Simulation summary

crystal, system, method, remark, ΔE relative to the polar Pca2_1 phase [meV per formula unit]
centrosymmetric orthorhombic (Pbcn) HfO2 with Ca dopants on 3.12% and Ta dopants on 6.25% of the metal sites, "stress-free, one quasi-random Hf29Ta2CaO64 cell", r2SCAN+rVV10, not checked against measurements, 61.9
antipolar o-Hf0.75Zr0.25O2 (Pbca) with 12.5% Sc cation substitution compensated by 3.12% vacancies on the O sublattice, "stress-free, one quasi-random Hf21Zr7Sc4O62 cell", r²SCAN, not checked against measurements, -5.4
scandium and fluorine co-doped monoclinic Hf0.5Zr0.5O2 (P21/c) with cation-site and anion-site dopant fractions of 3.12% and 1.56% respectively, "stress-free, one quasi-random Zr16Hf15ScO63F cell", HSE06 on r2SCAN+rVV10 geometries, not checked against measurements, -64.8
"HfO2 (orthorhombic, Pbcn, non-polar) with 3.12% of the cations replaced by Ca, 1.56% of the O sites emptied to compensate and 3.12% of the O sites left vacant uncompensated", "stress-free, one quasi-random Hf31CaO61 cell", GGA-PBEsol, not checked against measurements, 99.7
antipolar o-Hf0.75Zr0.25O2 (Pbca) with 6.25% Gd cation substitution compensated by 1.56% vacancies on the O sublattice, "stress-free, one quasi-random Hf23Zr7Gd2O63 cell", r2SCAN+rVV10, not checked against measurements, -14.4
monoclinic (P21/c) Hf0.5Zr0.5O2 with Ca on 3.12% of the cation sites and W on 3.12% of the cation sites, "stress-free, one quasi-random Hf15Zr15CaWO64 cell", LDA, not checked against measurements, -39.0
non-polar orthorhombic (Pbcn) Hf0.5Zr0.5O2 with Mg on 3.12% of the cation sites and W on 3.12% of the cation sites, "stress-free, one quasi-random Hf15Zr15MgWO64 cell", GGA-PBEsol, not checked against measurements, 65.2
"vacancy-compensated Ho-doped HfO2 (monoclinic, P21/c) with 6.25% Ho on cation sites and 1.56% vacancies on O sites", "stress-free, one quasi-random Hf30Ho2O63 cell", LDA, not checked against measurements, -38.5
non-polar orthorhombic (Pbcn) Hf0.5Zr0.5O2 with Y on 3.12% of the cation sites and F on 1.56% of the anion sites, "stress-free, one quasi-random Zr16Hf15YO63F cell", GGA-PBEsol, not checked against measurements, 90.1
"HfO2 in the monoclinic P21/c phase, anion-doped with S on 3.12% of anion sites", "stress-free, Hf32O62S2 cell", r²SCAN, not checked against measurements, -64.2
monoclinic (P21/c) Hf0.5Zr0.5O2 with Sc on 9.38% of the cation sites and V on 9.38% of the cation sites, "stress-free, one quasi-random Hf13Zr13Sc3V3O64 cell", GGA-PBEsol, not checked against measurements, -42.6
monoclinic (P21/c) ZrO2 with Ho on 6.25% of the cation sites and compensating vacancies on 1.56% of the O sites, "stress-free, one quasi-random Zr30Ho2O63 cell", r2SCAN+rVV10, not checked against measurements, -25.8
"orthorhombic antipolar Hf0.5Zr0.5O2 (space group No. 61, Pbca) containing magnesium on 6.25% and tungsten on 6.25% of its cation sites", "stress-free, one quasi-random Hf14Zr14Mg2W2O64 cell", r2SCAN+rVV10, not checked against measurements, -10.6
P42/nmc HfO2 with 3.12% of the anion sites occupied by N and 3.12% by F, "stress-free, Hf32O60N2F2 cell", HSE06 on r2SCAN+rVV10 geometries, "the same calculation in r2SCAN+rVV10 missed its lab check; the tetragonal cell is distorted, and is tetragonal only on average", 60.6
P42/nmc ZrO2 with 3.12% of the anion sites occupied by N and 3.12% by F, "stress-free, Zr32O60N2F2 cell", r²SCAN, the same calculation in r2SCAN+rVV10 missed its lab check, 36.1
monoclinic (P21/c) HfO2 with C on 1.56% of the anion sites and compensating vacancies on 1.56% of the O sites, "stress-free, Hf32CO62 cell", r²SCAN, not checked against measurements, -74.2
tetragonal (P42/nmc) HfO2 co-doped with 12.5 at.% Sc and 6.25 at.% Mo (cation basis), "stress-free, one quasi-random Hf26Sc4Mo2O64 cell", LDA, "the same calculation in r2SCAN+rVV10 missed its lab check; the tetragonal cell is distorted, and is tetragonal only on average", 21.9
tetragonal (P42/nmc) HfO2 co-doped with 6.25 at.% Sc and 3.12 at.% W (cation basis), "stress-free, one quasi-random Hf29Sc2WO64 cell", GGA-PBEsol, the same calculation in r2SCAN+rVV10 missed its lab check, 64.3
"monoclinic P21/c phase of ZrO2 with 3.12 cat.% Sr, a compensating O-vacancy site fraction of 1.56% and an uncompensated one of 3.12%", "stress-free, one quasi-random Zr31SrO61 cell", HSE06 on r2SCAN+rVV10 geometries, not checked against measurements, -38.6